Simulation summary

- Sc4O4I3Br in Cm: MACE-MPA-0+D3(BJ) (machine-learned potential) bulk modulus B 36 GPa
- LiNi2IO6 in R3, rhombohedral: SevenNet-0 (machine-learned potential) bulk modulus B 75 GPa